We ran DFT-r2SCAN on Fe4Ni5Al10 [P4/m] and found that its density is 5.57 g/cm³, its energy above competing phases is 44 meV/atom, its cohesive energy is 4.55 eV/atom and its states at Fermi level is 0.38 per eV per atom.
When Mg4Rh6CuAs6 [Im-3m] is calculated with DFT-r2SCAN, the shear modulus is 51 GPa and the Young's modulus is 134 GPa.
When CsY4SnS4 [R-3m] is calculated with DFT-r2SCAN, the volume is 25.9 Å³ per atom.
We ran DFT-r2SCAN on RuRh2Si4 [I4122] and found that its formation energy is -0.65 eV per atom.